Co3V2O9H2 (space group P-3m1) / r²SCAN+U / min(donor d weight at VB edge, acceptor d weight at CB edge): 56 %
VAgK2S4 (space group Fddd) / r²SCAN+rVV10 / min(donor d weight at VB edge, acceptor d weight at CB edge): 15 %
Mo3Mn2O8 (space group R3m) / r²SCAN+U+rVV10 / min(donor d weight at VB edge, acceptor d weight at CB edge): 36 %
Mo2Mn2O7F2 (space group P2/m) / r²SCAN+U / min(donor d weight at VB edge, acceptor d weight at CB edge): 50 %